Within r2SCAN+rVV10, Rb2H2Se (C2/c, monoclinic) is found to have a CBM effective mass of 0.70 mₑ.

ZnFeSi2O6 (C2/c, monoclinic) was studied in r2SCAN+U, where its CBM effective mass equals 0.47 mₑ.

Within DFT (r2SCAN), Lu4(Te4O10)(SO4)4 (P-1, triclinic) is found to have a CBM effective mass of 1.30 mₑ.

Within DFT (r2SCAN), CdSiAsP (I212121, orthorhombic) is found to have a CBM effective mass of 0.34 mₑ.